crystal & space group & theory & remark & computed VBM–CBM gap [eV] & experiment \\
\hline
monoclinic NiP2 & C2/c & DFT-HSE06 & doubtful: the step to a band edge, which was taken from another method's bands, may not hold here & 1.04 & band gap 0.5 eV (monoclinic, polycrystal, thermal gap extrapolated to 0 K, resistivity vs temperature) \\